{"compound": "Al1 Bi2 Ga1", "space_group": "No. 156", "method": "DFT-LDA", "density of states within about 0.2 eV of the Fermi energy [states/eV per atom]": 0.031}
{"compound": "Ge1 Nb2 Si3 Ti2", "space_group": "No. 25", "method": "optB88-vdW", "density of states within about 0.2 eV of the Fermi energy [states/eV per atom]": 0.488}
{"compound": "Br6 Cu2 Li1 Rb1", "space_group": "No. 119", "system": "at 1.5 GPa", "method": "PBE+D3(BJ)", "density of states within about 0.2 eV of the Fermi energy [states/eV per atom]": 0.208}
{"compound": "Ir2Pd", "space_group": "I4/mmm", "system": "-1% uniaxial strain along [001]", "method": "SCAN", "density of states within about 0.2 eV of the Fermi energy [states/eV per atom]": 1.169}
{"compound": "Ge3 Ni2 Pd2 Si1", "space_group": "No. 6", "method": "DFT (PBEsol)", "density of states within about 0.2 eV of the Fermi energy [states/eV per atom]": 0.294}
{"compound": "Co1 Cu1 Sn2", "space_group": "No. 164", "system": "-1.5% biaxial strain in the (11-20) plane", "method": "r2SCAN meta-GGA", "density of states within about 0.2 eV of the Fermi energy [states/eV per atom]": 0.589, "average Fermi velocity [10⁵ m/s]": 5.894, "E(ε) − E(0) [meV atom⁻¹]": 4.116, "average in-plane stress (σxx + σyy)/2 (tensile > 0) [GPa]": -2.462}
{"compound": "La2 O6 Ru1 Sc1", "space_group": "No. 123", "system": "at 6 GPa", "method": "r2SCAN meta-GGA", "density of states within about 0.2 eV of the Fermi energy [states/eV per atom]": 0.192, "spin polarization near the Fermi level [%]": -92.77}
{"compound": "Ga1 Mo3", "space_group": "No. 223", "system": "on the lattice of Mn3Ga", "method": "WC", "density of states within about 0.2 eV of the Fermi energy [states/eV per atom]": 0.243}
{"compound": "Se1 Te1 V2", "space_group": "No. 187", "method": "AM05", "remark": "not the ground state", "density of states within about 0.2 eV of the Fermi energy [states/eV per atom]": 0.791, "average Fermi velocity [10⁵ m/s]": 1.798, "spin polarization near the Fermi level [%]": 36.09, "maximum local spin moment [μB]": 1.662}
{"compound": "Ag4 As1 Sb1", "space_group": "No. 99", "system": "-1.5% uniaxial strain along [100]", "method": "r2SCAN meta-GGA", "density of states within about 0.2 eV of the Fermi energy [states/eV per atom]": 0.409}
{"compound": "HfVWC2", "space_group": "R3m", "method": "DFT (PBE)", "density of states within about 0.2 eV of the Fermi energy [states/eV per atom]": 0.319}
{"compound": "Bi3 Ga2 In2 P1", "space_group": "No. 25", "system": "on the lattice of In2Al2PBi3", "method": "DFT (PBEsol)", "density of states within about 0.2 eV of the Fermi energy [states/eV per atom]": 0.101}